Calculated properties

Formula	Symmetry	Case	Functional	Remark	Result
tetragonal ZnAg2GeTe4	I-4, no. 82	vanadium substitutional on Ge, 1 in 4	r2SCAN+rVV10	-	net spin moment of the cell 1 μB; largest spin moment on one atom 1.696 μB
trigonal Cu2Ag3Co (11-20)	P3m1, no. 156	5.4 Å film	r²SCAN	-	density of states within about 0.2 eV of the Fermi level 0.377 states/eV per atom; largest spin moment on one atom 2.060 μB
α-magnesium sesquicarbide (001)	-	5.6 Å film	PBEsol	-	ionization potential 3.5 eV
tetragonal BiIn4Te3	I4/mmm, no. 139	neutral V_In (next to 1 Bi and 5 Te), 32-atom cell	HSE06	-	density of states within about 0.4 eV of the Fermi level 0.283 states/eV per atom
Mg2Cd3STe4	Cm	-	HSE06	-	calculated widest gap near the Fermi level 1.772 eV; calculated gap between filled and empty levels 1.772 eV
cubic SnCoRhTi (110)	F-43m, no. 216	4.4 Å film	PBEsol+DMFT	not the ground state	largest lasting moment of a d shell in the paramagnet 0.170 μB; largest instantaneous moment of a d shell 1.572 μB; mass enhancement of the quasiparticles 1.228
monoclinic BiBa2SbO6 (010)	-	12.0 Å film	SevenNet-0+D3(BJ) (machine-learned potential)	-	surface energy 1.1 J/m²
Ta5Nb2	-	(101) film, about 10 Å thick ({710} on the underlying cubic axes), with Ti for the outermost Ta	r²SCAN	-	density of states within about 0.2 eV of the Fermi level 1.087 states/eV per atom